Computed values

We ran rev-vdW-DF2 on atomic Si adsorbed on Si-terminated tetragonal MoSi2(112) precovered with 14.5 O per nm² (supercell area of 1.24 nm²) (remark: the surface itself rearranges; the layer rearranges into a higher form than its reference, and a lower one may exist; the layer has a lower arrangement that the search missed; may include a further rebuilding of the surface) and found that its minimum adsorbate–surface Si–Mo distance is 2.41 Å.